{"compound": "La_Hf in the TiN(001)/m-HfO2(010)/TiN(001) stack with 3.7 excess O per nm²", "system": "distance to the outermost electrode plane 5.9 Å, interface 1, in HfO2 (monoclinic), coordination 7 O, sheet density 9.4×10¹³ cm⁻²", "method": "LAK", "remark": "one site in one model; not checked against measurements", "formation energy at the electrode's Fermi level (against double hcp La and hcp Hf) [eV]": 1.99}
{"compound": "Mg-for-Hf substitution in a monoclinic HfO2(010) stack with Mo(110) electrodes on both sides", "system": "d = 2.8 Å from the electrode's outermost plane, interface 1, 1 Mo + 5 O coordination, 9.4×10¹³ cm^-2", "method": "r2SCAN meta-GGA", "remark": "one site in one model; includes another atom's leaving its site; not checked against measurements", "formation energy at the electrode's Fermi level (against hcp Mg and hcp Hf) [eV]": 1.25}